compound, symmetry, case, theory, remark, result
low quartz (O2Si), -, "complex of C at the O position and As at the Si position, total magnetic moment 0 μB for q = -1 and 1 μB for q = -2, metastable configuration at q = -1", r2SCAN, it has rearranged away from the named sites; one charge is never the lowest (negative U); the pair isn't bound at some charges; this method missed its lab check, transition level above valence band (-1/-2) 5.91 eV; transition level below conduction band (-1/-2) 0.70 eV
bilayer of GaSe-type Ga2SSe (S-Ga-Ga-Se from the bottom) on H-MoTe2 in AbA AccA stacking, -, "site letters run upward, cations lowercase and anions uppercase, layers constrained to equal in-plane lattice constants", optB86b-vdW, not checked against measurements, electrostatic potential step (vacuum above minus below) 261.6 mV
monoclinic O2Zr, "P21/c, No. 14", "complex of a H interstitial and Cl at the O position, charge +1, spin 1/2, on the O site with 3 Zr at a mean 2.09 Å, about C1 symmetry, nucleus: H with 1 O at 0.97 Å and 1 Zr at 2.39 Å, part of the defect, 2.7 Å from the atom with the most spin", HSE06, this charge is never the stable one, isotropic ¹H hyperfine coupling a 3.30 MHz; axial ¹H hyperfine coupling b (A∥ = a + 2b) 2.97 MHz; net spin on the atom (in its Voronoi cell) 0.038 electrons; net s spin on the atom (in its PAW sphere) 0.001 electrons; net p spin on the atom (in its PAW sphere) 0.001 electrons
monoclinic HfO2, -, "complex of Sn at the Hf position and Mg at the Hf position, charge -2, atom: Sn with 7 O at 2.05 to 2.47 Å, part of the defect", r2SCAN ΔSCF, "such values missed their lab check, which had only other elements", core-level Sn 3d binding-energy shift (relative to Sn on Hf's site at charge 0) -0.47 eV; initial-state part of the Sn 3d shift (relative to Sn on Hf's site at charge 0) -0.49 eV; final-state (screening) part of the Sn 3d shift (relative to Sn on Hf's site at charge 0) 0.02 eV
bare β-Ga2O3(010), -, "Mo atom (bonded to 2 O and 2 Cl, and to 2 O of the surface) of intact adsorbed MoO2Cl2, coverage 0.73 per nm²", r2SCAN ΔSCF on r2SCAN+rVV10 geometries, "not checked against measurements; the surface is metastable, as it has a lower form; at best metastable, as a reacted form is lower; less sure for a transition metal in a compound", initial-state part of the Mo 3d5/2 shift (relative to Mo bonded to 2 O and 2 Cl in gaseous MoO2Cl2) 0.69 eV
cubic C, "Fd-3m, No. 227", "complex of substitutional O and substitutional B, lowest-energy configuration for each charge state", HSE06, -, "lowest principal value of the elastic dipole (positive if it expands the crystal) (charge +1, Fermi level at the valence band top) 6.4 eV; middle principal value of the elastic dipole (positive if it expands the crystal) (charge +1, Fermi level at the valence band top) 8.8 eV; highest principal value of the elastic dipole (positive if it expands the crystal) (charge +1, Fermi level at the valence band top) 8.8 eV"
HfO2 on Si(110) with an interfacial SiO2 layer, -, "interstitial H (charge -1; 0.6 Å into the amorphous SiO2 from the SiO2/HfO2 interface nearest the channel's lower face; nearest its centre are H at 0.0 Å, Hf at 2.0 Å and O at 2.2 Å) in a stack", PBEsol on HSE06 geometries, atoms' shifts narrowly missed their lab check; one small model of the interface, initial-state Hf 4f binding-energy shift caused by the defect (one atom 3.6 Å from the defect's centre) -0.09 eV; initial-state Si 2p binding-energy shift caused by the defect (one atom 3.6 Å from the defect's centre) -0.42 eV; initial-state O 1s binding-energy shift caused by the defect (one atom 3.7 Å from the defect's centre) -0.34 eV
wurtzite AlN, P63mc, "Ga on Al's site next to S on N's site, in its lowest form at each charge", r2SCAN, not checked against measurements, "relaxation volume (charge 0) 16.6 Å³; slope of the formation energy with tensile biaxial strain in the (001) plane (charge 0) -276 meV/%; slope of the formation energy with tensile strain under uniaxial stress along [100] (charge 0, minimum over orientations) -104 meV/%; slope of the formation energy with tensile strain under uniaxial stress along [100] (charge 0, maximum over orientations) -95 meV/%"
dissociation of adsorbed Ir(acac)(CO)2 into Ir(CO)2* and acac* on iridium(111) bearing a C2H5 precoverage of 5.0 nm⁻², -, "1.61 nm² cell, acac: acetylacetonate", RPBE//rev-vdW-DF2, "DFT didn't follow the whole path; the reactant is unbound in this method, so this means little", activation barrier from the adsorbed reactant 4.12 eV
an O vacancy with added H near the interface of amorphous Al2O3 on amorphous SiO2, -, 1.2 Å into the amorphous Al2O3 from interface 2, r2SCAN, one site in one model; the same calculation in HSE06 missed its lab check, transition level above valence band of amorphous Al2O3 (+1/-1) 3.35 eV
wurtzite GaN, "P63mc, No. 186", "complex of Cd at the Ga position and Cd at the Ga position, overall spin moment 2 μB when the defect charge is 0, 1 μB when it is -1", r2SCAN, "from an extrapolated curve; such barriers missed their lab check, and real ones can be far lower", classical capture barrier from the configuration-coordinate curves (hole capture at charge -1) 0.01 eV
reaction SiH3CH3* → CH3* + SiH3* on Si-terminated Mo3Si(110) precovered with 7.4 CH3 per nm², -, simulation cell of 1.35 nm² in the surface plane, harmonic transition-state theory on RPBE//rev-vdW-DF2, "the layer rearranges into a lower form than its reference; the layer has a lower arrangement that the search missed; the layer rearranges into a higher form than its reference, and a lower one may exist", "log10 of the backward rate constant in s⁻¹ (300 °C, per site at unit coverages) 9.9"
ZnTe (F-43m) with Ga on 3.12% of the Zn sites (5.6×10²⁰ cm⁻³), -, "periodic array of neutral dopants, at the undoped r2SCAN+rVV10 lattice, no spin-orbit coupling", r2SCAN, not checked against measurements; its carriers are neither clearly free nor bound; the conduction band edge is ill-defined, shift on doping of the lowest level into which the conduction band edge splits (minority spin) -0.306 eV; spectral weight of the lowest level into which the conduction band edge splits (minority spin) 37 %; shift on doping of the second-lowest level into which the conduction band edge splits (minority spin) 0.085 eV; spectral weight of the second-lowest level into which the conduction band edge splits (minority spin) 60 %
cubic AlOs, "Pm-3m, No. 221", "unsupported (110) film with a thickness of 2.33 nm, made, conduction along [001] at 300 K, 11 atomic planes thick", PBEsol + non-self-consistent spin-orbit coupling on rescaled r2SCAN geometries, not checked against measurements, ballistic conductance per width (Fermi level shifted by -0.2 eV) 32.5 G₀/nm; ballistic conductance per width (Fermi level shifted by -0.1 eV) 32.2 G₀/nm; ballistic conductance per width (Fermi level shifted by +0.1 eV) 30.5 G₀/nm; ballistic conductance per width (Fermi level shifted by +0.2 eV) 28.0 G₀/nm
wurtzite GaN with 16.7% Mg and 16.7% Si on the cation sublattice, -, "ε = -2% (biaxial), (0001) film, Ga32Mg8Si8N48 SQS supercell, collective wurtzite-to-wurtzite inversion via the layered-hexagonal geometry", r2SCAN+rVV10, -, mean travel of the anions relative to the cations 1.319 Å; effective charge of an anion over its travel -2.92 e
reaction of SiF(CH3)2(N(CH3)2) with HF in the gas phase to give SiF2(CH3)(N(CH3)2) and CH4, -, -, ωB97M-V//ωB97X-D3(BJ), -, reaction enthalpy at 298 K -156.3 kJ/mol; Gibbs energy of reaction at 100 °C and 1 bar -156.8 kJ/mol; Gibbs energy of reaction at 200 °C and 1 bar -156.6 kJ/mol; Gibbs energy of reaction at 300 °C and 1 bar -156.3 kJ/mol; Gibbs energy of reaction at 400 °C and 1 bar -155.7 kJ/mol
short-circuited metal-ferroelectric-metal capacitor with (001)-oriented Pca21 Hf0.5Zr0.5O2 and RuAl(110) electrodes, -, "8 cation planes, ordered alloy, strained CsCl-type RuAl (film lattice), abrupt monodomain, P vs cubic fluorite, +1/2 F per outermost cation at the top interface, P toward the top interface", r2SCAN+rVV10, not checked against measurements, shift of the top interface's electron barrier from the stoichiometric interface's 0.50 eV
GaAs (space group F-43m) doped with 6.9×10²⁰ cm⁻³ Sn occupying 3.12% of the As sublattice, -, "periodic neutral impurities, r2SCAN lattice of the undoped host", r2SCAN, -, mean linear lattice strain if the cell were freed 0.286 %; linear lattice strain per dopant density 4.17 Å³
4H-CSi, -, "complex of Ti at the Si position and N at the C position, 4H polytype, charge 0, spin 1/2, on the hexagonal site of C and the quasi-cubic site of Si, about Cs symmetry, nucleus: Si with 4 C at 1.85 to 1.91 Å, 3.22 Å from the atom with the most spin, mean of 2 alike", PBEsol on HSE06 geometries, -, net spin on the atom (in its Voronoi cell) 0.007 electrons
ML SnS2/ML Ga2S3 vdW heterostructure (Ga2S3 in the polar α-In2Se3 phase), -, "(1×1)/(1×1) heterostructure, polar layer lattice-matched by strain and polarized away from the SnS2 on its six-coordinate side", optB86b-vdW, not checked against measurements; this method probably binds layers somewhat too strongly, interlayer binding energy 20.29 meV/Å²
single Ni adatom on 4% biaxially tensile-strained freestanding monolayer 2H-MoS2, -, -, HSE06, "such sites, shapes and spins missed their lab check", height of the Ni atom above the sheet's outer atomic plane (charge 0) 0.94 Å; Bader charge of the Ni atom (charge 0) 0.33 e
cubic BP, "F-43m, No. 216", "Ga_P at the P core of the 30° Shockley partial dislocation, Burgers vector 1/6⟨112⟩, line along ⟨110⟩, glide plane (111), core structure: glide set, with its core atoms paired along the line, one defect per 12.8 Å of line", r2SCAN, "this method missed its lab check in Si; includes the potential of a charged line, which depends on the cell", "binding energy to the dislocation (positive if they attract, Fermi level 0.15 eV above the valence band) 1.22 eV; binding energy to the dislocation (positive if they attract, Fermi level 1.15 eV above the valence band) 1.89 eV"
zinc-blende SiGe, F-43m, "vacancy of Si next to interstitial H, an ordered alloy, net spin 2 μB at charge -1 and 1 μB at charge -2", r2SCAN + one-dimensional multiphonon theory with HSE06 coupling, "the spin is unsure; such values missed their lab check badly, and real capture can be far faster", direct multiphonon capture cross-section at 300 K (electron capture at charge -1) 2.1e-16 cm²
amorphous In-Ga-Zn oxide (In:Ga:Zn = 2:3:1), -, "O atom (bonded to 1 In, 1 Ga and 1 Zn; 3.14 Å from the defect) at an O vacancy (charge +2; the missing O was bonded to 1 In and 2 Ga; nearest metals In at 1.9 Å, Ga at 2.5 Å, Ga at 2.6 Å, Ga at 3.0 Å and Ga at 3.3 Å)", HSE06 on r2SCAN geometries, such values missed their lab check; a learned potential made the glass, quadrupole coupling C_Q of ¹⁷O -2.23 MHz